Simulation summary

r²SCAN+rVV10 gives Al1 Au3 Cl6 in C2/m, no. 12 a formation energy from the elements of -0.87 eV atom⁻¹.